DFT results

PBEsol predicts that cubic ordered Mg0.75Zn0.25Se [P-43m] has a cell volume per atom of 25.2 A^3/atom.